Tl2Pb2Te3 (C2/m) by r2SCAN+rVV10 -> Tl 6s electron count per atom (filled states) 1.8, occupied Tl 6s band center relative to the valence band maximum -5.11 eV, Tl 6p electron count per atom (filled states) 1.3, Pb 6s electron count per atom (filled states) 1.9, occupied Pb 6s band center relative to the valence band maximum -7.75 eV, Pb 6p electron count per atom (filled states) 1.8